Computed values

transition-state theory on r2SCAN+rVV10 predicts that the reaction [C2H3O2]* + Zr(NMe2)4 → NMe2* + [C2H3O2]Zr(NMe2)3 (Zr(NMe2)4 = tetrakis(dimethylamido)zirconium) at a full inhibitor layer of acetic acid (bound by AcOH + OH* → C2H3O2* + H2O; 3.4 per nm²) on a-SiO2 with a surface OH coverage of 4.1 per nm² (10 Pa gas pressure, 1.45 nm² cell) (remark: not checked against measurements; one patch of a glass that a learned potential made; the slab has a lower form; with estimated vibrations) has an Ea for desorption of the gaseous product (Arrhenius, 250 °C) of 0.87 eV, a log10(ν_des / s⁻¹) of the gaseous product at 250 °C of 21.1 and a log10 of the desorption rate constant of the gaseous product in s⁻¹ at 250 °C of 12.7.